First-principles data

crystal, space group, case, functional, remark, result
monoclinic SnTe5, "P2/m, #10", -, optB86b-vdW, -, density of states within about 0.2 eV of the Fermi level 0.454 states/eV per atom
Ni6Zn2N, -, "(111)-oriented slab, about 12 Å thick (on the ordered crystal's own axes), with Co for the outermost Ni", r2SCAN, -, density of states within about 0.2 eV of the Fermi level 0.472 states/eV per atom; spin polarisation near the Fermi level 5.38 %; largest spin moment on one atom 1.701 μB
orthorhombic platinum dibismuthide (PtBi2), "Pnnm, #58", "(100)-oriented surface, 11.2 Å film", r²SCAN+SOC, -, density of states within about 0.2 eV of the Fermi level 0.445 states/eV per atom
rhombohedral In5Te2Se2S, "R3m, #160", -, optB88-vdW, -, density of states within about 0.2 eV of the Fermi level 0.428 states/eV per atom
rhombohedral SrMgAuAg, "R3m, #160", "(11-20)-oriented surface, 9.4 Å film", r2SCAN, -, density of states within about 0.2 eV of the Fermi level 0.440 states/eV per atom
tetragonal Y5AuTe4, "I4/m, #87", "(001)-oriented surface, 6.1 Å film", r2SCAN, doubtful, density of states within about 0.2 eV of the Fermi level 0.617 states/eV per atom
rhombohedral InAu3Sn3, "R-3, #148", "(10-11)-oriented surface, 13.1 Å film", HSE06, -, density of states within about 0.2 eV of the Fermi level 0.373 states/eV per atom
monoclinic CoCu2Al4, "C2/m, #12", "(100)-oriented surface, 12.5 Å film", r2SCAN, -, density of states within about 0.2 eV of the Fermi level 0.486 states/eV per atom
tetragonal Ti2Ni2CuAl5, "P4/mbm, #127", "(100)-oriented surface, 4.3 Å film", HSE12, -, density of states within about 0.2 eV of the Fermi level 0.430 states/eV per atom
Pt2In3, P-3m1, "(10-10) surface, 11.8 Å film", LDA, -, density of states within about 0.2 eV of the Fermi level 0.395 states/eV per atom
tetragonal BaPd2Sn2, "P4/nmm, #129", "(100)-oriented surface, 7.1 Å film", PBEsol, -, density of states within about 0.2 eV of the Fermi level 0.762 states/eV per atom
tetragonal Sc2BiO2, "I4/mmm, #139", "(101)-oriented surface, 3.5 Å film", HSE12, -, density of states within about 0.2 eV of the Fermi level 0.244 states/eV per atom
Pt2PdIn4, R-3m, -, HISS, -, density of states within about 0.2 eV of the Fermi level 0.369 states/eV per atom
tetragonal Co4Zn, "I4/m, #87", "(101)-oriented surface, 8.9 Å film", HISS, "doubtful: the cells may be in different spin or electronic states, so their differences needn't come from the stated change", density of states within about 0.2 eV of the Fermi level 0.143 states/eV per atom; spin polarisation near the Fermi level 85.22 %; largest spin moment on one atom 2.183 μB
cubic IrRhZnGa, "F-43m, #216", "(110)-oriented surface, 8.5 Å film", r²SCAN+SOC, doubtful, density of states within about 0.2 eV of the Fermi level 0.504 states/eV per atom
rhombohedral PtNi3, "R-3m, #166", "(10-10)-oriented surface, 5.3 Å film", r²SCAN+rVV10, -, density of states within about 0.2 eV of the Fermi level 0.841 states/eV per atom; spin polarisation near the Fermi level -60.35 %; largest spin moment on one atom 1.129 μB
trigonal SrCaAu2Zn2, "P-3m1, #164", "(11-20)-oriented surface, 4.5 Å film", LDA, -, density of states within about 0.2 eV of the Fermi level 0.610 states/eV per atom
hexagonal NbAu2, "P6/mmm, #191", "(11-20)-oriented surface, 11.6 Å film", r2SCAN, -, density of states within about 0.2 eV of the Fermi level 0.870 states/eV per atom
orthorhombic SrAg2In5, "Immm, #71", -, HSE06, -, density of states within about 0.2 eV of the Fermi level 0.275 states/eV per atom
cubic MnIrCoAl, "F-43m, #216", "(110)-oriented surface, 10.3 Å film", MGGAC, -, density of states within about 0.2 eV of the Fermi level 0.588 states/eV per atom; spin polarisation near the Fermi level 2.74 %; largest spin moment on one atom 3.896 μB
tetragonal BaRuIrAs2, "I-4m2, #119", -, r²SCAN+SOC, -, density of states within about 0.2 eV of the Fermi level 0.411 states/eV per atom
monoclinic Ca5LaN4, "C2/m, #12", "(010)-oriented surface, 3.6 Å film", r2SCAN, -, density of states within about 0.2 eV of the Fermi level 0.239 states/eV per atom
Sc3RuPt2, -, "(10-10)-oriented slab, about 12 Å thick ({211} on the underlying cubic axes)", MS1, -, density of states within about 0.2 eV of the Fermi level 0.501 states/eV per atom
BaCaZn, P4/nmm, -, BEEF-vdW, -, density of states within about 0.2 eV of the Fermi level 0.957 states/eV per atom